## Im-3m Na(110) on P63/mmc WS2(0001)
r2SCAN+rVV10 results
shortest distance across: 2.77 Å
interface dipole: -1.41 eV

## WSi₂/Si (001), with Pt segregated at the interface
DFT (r2SCAN) results
interface energy: 1.44 J/m²